Compound, Space group, Case, Functional, Remark, Fermi contact term for ⁶⁹Ga [MHz], "b(⁶⁹Ga) (axial hf term, A∥ = a + 2b) [MHz]"
wurtzite GaN, P63mc, "As on N's site next to Mn on Ga's site, charge +1, spin 3/2, about Cs symmetry, nucleus: Ga with 4 N at 1.94 to 1.99 Å, 3.19 Å from the atom with the most spin, mean of 2 alike", HSE06 hybrid DFT, the isotropic part lacks core polarization, 13.5, 0.65